{"compound": "Mn3SnGe2", "space_group": "P6/mmm", "method": "DFT-r2SCAN", "E_f [eV atom⁻¹]": -0.08}
{"compound": "Ba2FeBiO6", "space_group": "Fm-3m, cubic", "method": "MACE-MPA-0 (machine-learned potential)", "remark": "not the ground state", "lowest ω_opt(Γ) (< 0 if imaginary) [1/cm]": -37.22}
{"compound": "Bi2Si3O9", "space_group": "P63/m, hexagonal", "system": "+2.4% strain along the [1-100] axis, no transverse cell relaxation", "method": "DFT-HSE06", "theoretical minimum vertical band gap [eV]": 5.096}
{"compound": "ScGeBiTe4", "system": "sheet", "method": "DFT-HSE06", "cell length a [angstrom]": 4.251, "mean distance to the closest neighbouring atom [angstrom]": 2.951, "vertical distance between the top and bottom atoms [angstrom]": 10.63, "shortest Te nearest-neighbour distance [angstrom]": 2.850, "distance from Te to its farthest first-shell neighbor [angstrom]": 3.253}
{"compound": "β-Mg2V2O7", "system": "under biaxial strain of +3% in the (001) plane", "method": "DFT-HSE06", "distance from O to its farthest first-shell neighbor [angstrom]": 1.773, "out-of-plane strain ε_⊥ for the (001) orientation [%]": -2.889}
{"compound": "KPdF6", "space_group": "R-3m, rhombohedral", "system": "-1.2% uniaxial strain parallel to [1-100]", "method": "DFT-PBEsol", "DOS within ~0.2 eV of E_F [states/eV per atom]": 1.146, "energy relative to the unstrained structure [meV/atom]": 0.349, "uniaxial normal stress (compression negative) [GPa]": -0.391}
{"compound": "PrVOSe2", "space_group": "C2/m", "system": "-1% biaxial strain in the (001) plane", "method": "PET-OMat-S (machine-learned potential)", "volume [Å³ per atom]": 19.2}
{"compound": "Ba3C", "space_group": "Cmme", "method": "DFT-r2SCAN", "crystallographic density D_x [g/cm³]": 4.231, "mean distance to the closest neighbouring atom [angstrom]": 3.011, "cell length a [angstrom]": 7.149, "unit-cell edge length b [angstrom]": 22.92, "lattice constant c [angstrom]": 4.063, "average distance from the C site to its 4 nearest neighbors [angstrom]": 2.693}
{"compound": "Sr2Co2CuO5", "space_group": "Amm2, orthorhombic", "method": "DFT-r2SCAN", "DOS within ~0.2 eV of E_F [states/eV per atom]": 0.240, "spin polarisation near the Fermi level [%]": -48.53, "largest single-site spin moment (m_max) [Bohr magnetons]": 2.366}
{"compound": "PtPd2Tl", "space_group": "P4/mmm, tetragonal", "method": "PBEsol+DMFT", "largest lasting magnetic moment of any d shell in the paramagnetic regime [Bohr magnetons]": 0.038, "maximum short-time (τ = 0) d-shell moment [Bohr magnetons]": 0.713, "mass enhancement m*/m": 1.037}
{"compound": "rutile SnO2", "method": "DFT-PBEsol", "remark": "doubtful", "average ε_∞": 4.637, "direction-averaged n(0)": 2.153, "expt.": "electronic permittivity 4 (rutile, directional average), refractive index 1.997 (at 589 nm)"}
{"compound": "LaInTeSe", "space_group": "Pm, monoclinic", "system": "in the unit cell of LaAlTeSe", "method": "DFT-HSE06", "remark": "doubtful: a control may not isolate what it is meant to, or may not be quite as described", "theoretical electronic band gap [eV]": 0.50}